Formula  Symmetry  System  Method  Remark  Result
trigonal ordered AlSe0.75S0.25  No. 156  [11-20] axis strained uniaxially by -0.5%  PET-OMAD-S+D3(BJ) (machine-learned potential)  -  E_strain 0.165 meV per atom; uniaxial stress (+ tensile, − compressive) -0.448 GPa
zincblende indium arsenide  No. 216  under biaxial strain of +2% in the (110) plane  GFN1-xTB (tight binding)  -  E_strain 5.034 meV per atom; average in-plane stress (σxx + σyy)/2 (tensile > 0) 1.467 GPa
rhombohedral ordered Sn0.25Ge0.75  No. 160  uniaxial ε_[11-20] = -1.5%, ε⊥ = 0  MACE-MPA-0 (machine-learned potential)  -  E_strain 1.880 meV per atom; uniaxial stress (+ tensile, − compressive) -1.567 GPa
monoclinic Pb2Ge2Se3Te3  No. 8  uniaxial ε_[010] = +4.5%, ε⊥ = 0  PET-OMat-S (machine-learned potential)  -  E_strain 11.43 meV per atom; uniaxial stress (+ tensile, − compressive) 2.704 GPa
trigonal ordered Ge0.75Si0.25  No. 164  under biaxial strain of +1% in the (11-20) plane  Tersoff (force field)  -  E_strain 2.430 meV per atom; average in-plane stress (σxx + σyy)/2 (tensile > 0) 1.745 GPa
cubic TiSiO4 (titanium orthosilicate)  No. 216  under biaxial strain of +1.5% in the (001) plane  LDA+U  -  E_strain 2.239 meV per atom; average in-plane stress (σxx + σyy)/2 (tensile > 0) 1.165 GPa
B20 RuGe  -  under biaxial strain of -2% in the (111) plane  DFT-PBEsol  -  E_strain 14.83 meV per atom; average in-plane stress (σxx + σyy)/2 (tensile > 0) -8.563 GPa
trigonal InGa2Al3N6  No. 156  +2.25% [1-100]/[0001] shear strain  MACE-MPA-0 (machine-learned potential)  -  E_strain 1.347 meV per atom; shear stress 1.616 GPa
cubic perovskite SrNbO3  Pm-3m  -1.2% biaxial strain in the (001) plane  DFT-PBE  doubtful  E_strain 4.562 meV per atom
monoclinic LuNbO4 (lutetium niobate)  No. 13  under biaxial strain of +1.5% in the (001) plane  DFT (r2SCAN)  -  E_strain 4.069 meV per atom; average in-plane stress (σxx + σyy)/2 (tensile > 0) 3.983 GPa
orthorhombic ordered Sc0.8In0.2N  No. 71  under biaxial strain of -0.8% in the (010) plane  PET-MAD-S 1.6 (machine-learned potential)  -  E_strain 1.942 meV per atom; average in-plane stress (σxx + σyy)/2 (tensile > 0) -3.455 GPa
cubic ordered GaAs0.25P0.75  No. 215  [110] axis strained uniaxially by -1.2%  PET-MAD-S 1.6 (machine-learned potential)  -  E_strain 1.149 meV per atom; uniaxial stress (+ tensile, − compressive) -1.484 GPa
monoclinic Mo4Re  No. 12  under biaxial strain of -1% in the (001) plane  DFT-PBEsol  doubtful  E_strain 4.583 meV per atom
tetragonal Li2FeCoP2  No. 115  +1% biaxial (001) strain at constant perpendicular cell length  CHGNet 0.3.0 (machine-learned potential)  -  E_strain 1.388 meV per atom; average in-plane stress (σxx + σyy)/2 (tensile > 0) 1.926 GPa
trigonal SnSi5  No. 156  +2.4% biaxial (0001) strain at constant perpendicular cell length  DFT (r2SCAN)  -  E_strain 15.82 meV per atom; average in-plane stress (σxx + σyy)/2 (tensile > 0) 4.485 GPa
3R-tungsten disulfide  -  uniaxial ε_[11-20] = +1.6%, ε⊥ = 0  GFN1-xTB (tight binding)  -  E_strain 2.699 meV per atom; uniaxial stress (+ tensile, − compressive) 3.107 GPa
hexagonal Zr4Al3C6  No. 194  +2.4% [0001]/[11-20] shear strain  MACE-MPA-0 (machine-learned potential)  -  E_strain 3.330 meV per atom; shear stress 3.575 GPa
monoclinic SnGe2Si3N8  No. 6  [010] axis strained uniaxially by +2%  PET-OMat-S (machine-learned potential)  -  E_strain 5.338 meV per atom; uniaxial stress (+ tensile, − compressive) 6.861 GPa
hexagonal PdNi  No. 187  under biaxial strain of -1.5% in the (10-10) plane  MEAM (force field)  -  E_strain 5.544 meV per atom; average in-plane stress (σxx + σyy)/2 (tensile > 0) -4.569 GPa
monoclinic ordered Ge0.25Si0.75  No. 12  [100] axis strained uniaxially by -1.5%  Tersoff (force field)  -  E_strain 2.326 meV per atom; uniaxial stress (+ tensile, − compressive) -2.418 GPa
MgZnTe2  P3m1  +2.4% biaxial strain in the (0001) plane  CHGNet 0.3.0 (machine-learned potential)  -  E_strain 5.702 meV per atom; average in-plane stress (σxx + σyy)/2 (tensile > 0) 1.167 GPa
γ-platinum dibismuthide  -  under biaxial strain of -1.2% in the (0001) plane  PET-MAD-S 1.6 (machine-learned potential)  -  E_strain 1.858 meV per atom; average in-plane stress (σxx + σyy)/2 (tensile > 0) -0.946 GPa
NiAg  R-3m  +1.5% uniaxial strain along [0001]  SevenNet-l3i5 (machine-learned potential)  -  E_strain 1.618 meV per atom; uniaxial stress (+ tensile, − compressive) 2.329 GPa
Mo2Se3Te  P3m1  +1.2% biaxial strain in the (0001) plane  PBE+D3(BJ)  -  E_strain 3.512 meV per atom; average in-plane stress (σxx + σyy)/2 (tensile > 0) 2.340 GPa
orthorhombic KY2CuS4  No. 63  under biaxial strain of -1% in the (001) plane  PET-OMAD-S+D3(BJ) (machine-learned potential)  -  E_strain 1.608 meV per atom; average in-plane stress (σxx + σyy)/2 (tensile > 0) -1.242 GPa
rhombohedral Li2TaVO6  No. 146  uniaxial ε_[0001] = +3%, ε⊥ = 0  MACE-MPA-0 (machine-learned potential)  -  E_strain 5.561 meV per atom; uniaxial stress (+ tensile, − compressive) 5.632 GPa
rhombohedral Li4TaBiV2O12  No. 146  +2.4% biaxial (0001) strain at constant perpendicular cell length  optB86b-vdW+U  doubtful: it includes the strain energy of another functional's geometry  E_strain 5.758 meV per atom
cubic ZnMn2Se4  No. 227  +2.4% biaxial (001) strain at constant perpendicular cell length  MACE-MPA-0 (machine-learned potential)  -  E_strain 8.599 meV per atom; average in-plane stress (σxx + σyy)/2 (tensile > 0) 2.530 GPa
rhombohedral EuSrAsI  No. 160  +2.25% [1-100]/[0001] shear strain  PET-OMat-S (machine-learned potential)  -  E_strain 0.974 meV per atom; shear stress 0.398 GPa
orthorhombic MoW2O9  No. 65  [001] axis strained uniaxially by +1.5%  PET-OMat-S (machine-learned potential)  -  E_strain 5.346 meV per atom; uniaxial stress (+ tensile, − compressive) 7.229 GPa
Ga3AlAs3Sb  P3m1  -1.2% biaxial strain in the (10-10) plane  PET-OMat-S (machine-learned potential)  -  E_strain 2.623 meV per atom; average in-plane stress (σxx + σyy)/2 (tensile > 0) -1.417 GPa
wurtzite aluminum arsenide  No. 186  under biaxial strain of -3% in the (0001) plane  PBE+D2  -  E_strain 21.90 meV per atom; average in-plane stress (σxx + σyy)/2 (tensile > 0) -5.409 GPa